{"compound": "VO₂(R)", "method": "LDA", "mean density of states in a window of roughly ±0.4 eV centred on EF [states/eV per atom]": 0.608, "degree of spin polarisation around EF [%]": 62.62, "maximum site-projected spin moment [μ_B]": 0.964}
{"compound": "Y₄GaTeSe₂", "space_group": "No. 10", "system": "neutral Y monovacancy (next to 1 Ga, 3 Se and 2 Te), 32-atom cell", "method": "PBEsol", "mean density of states in a window of roughly ±0.4 eV centred on EF [states/eV per atom]": 0.395}
{"compound": "epsilon-Ni₃N", "method": "BEEF-vdW", "mean density of states in a window of roughly ±0.4 eV centred on EF [states/eV per atom]": 0.710}
{"compound": "Ta₂NbSiC₄", "space_group": "No. 156", "method": "r2SCAN", "mean density of states in a window of roughly ±0.4 eV centred on EF [states/eV per atom]": 0.377}
{"compound": "ordered Ge₂.₅Si₂.₅C", "space_group": "No. 1", "method": "r2SCAN", "mean density of states in a window of roughly ±0.4 eV centred on EF [states/eV per atom]": 0.108}
{"compound": "Hf₃Zr₃CN₃", "space_group": "No. 8", "method": "HSE06", "mean density of states in a window of roughly ±0.4 eV centred on EF [states/eV per atom]": 0.370}
{"compound": "Cu₂GeS₃", "space_group": "No. 44", "system": "Pb replacing Cu, 1 in 10", "method": "HSE06", "mean density of states in a window of roughly ±0.4 eV centred on EF [states/eV per atom]": 0.086}
{"compound": "Ca₃YAu₄", "space_group": "No. 229", "method": "r2SCAN", "mean density of states in a window of roughly ±0.4 eV centred on EF [states/eV per atom]": 0.610}
{"compound": "HfCoNi₄", "space_group": "No. 216", "system": "neutral Hf monovacancy, 24-atom cell", "method": "mBEEF", "mean density of states in a window of roughly ±0.4 eV centred on EF [states/eV per atom]": 0.864, "degree of spin polarisation around EF [%]": -51.53, "total spin magnetic moment of the cell [μ_B]": 13.8, "maximum site-projected spin moment [μ_B]": 2.109}
{"compound": "CaPtGa₆", "space_group": "No. 123", "method": "HISS", "mean density of states in a window of roughly ±0.4 eV centred on EF [states/eV per atom]": 0.233}
{"compound": "9R-BaRuO3", "space_group": "R-3m", "method": "HISS", "mean density of states in a window of roughly ±0.4 eV centred on EF [states/eV per atom]": 0.263}
{"compound": "BaYCuNiO₅", "space_group": "No. 99", "method": "r2SCAN", "mean density of states in a window of roughly ±0.4 eV centred on EF [states/eV per atom]": 0.367}